Simulation summary

Within DFT-PBEsol, Ga2AlAs3 (space group Imm2) (-1.6% uniaxial strain along [010]) is found to have an E_strained − E_unstrained of 1.996 meV/atom and a uniaxial stress (+ tensile, − compressive) of -1.765 GPa.
Within rev-vdW-DF2, trigonal Ge2InSbTe5 (space group P3m1) (uniaxial strain ∥ [1-100]: +3%) (remark: doubtful) is found to have an electronic density of states near the Fermi level (within about 0.2 eV) of 0.244 states/eV per atom.